Computed values

Calculations on PtS (space group P42/mmc) with optB86b-vdW yield an enthalpy of formation of -0.4 eV/atom. Experiment gives it a formation enthalpy of -81.6 kJ/mol (cooperite).